Calculated properties

Q: What does DFT-PBEsol give for HfWRuC in P-6m2, #187?
A: The elastic constant C33 is 513.3 GPa, the elastic constant C44 is 95.46 GPa, the Poisson's ratio (Hill average) is 0.303, the longitudinal speed of sound in a polycrystal is 5.411 km/s, the transverse speed of sound in a polycrystal is 2.878 km/s and the elastic Debye temperature is 401.5 K.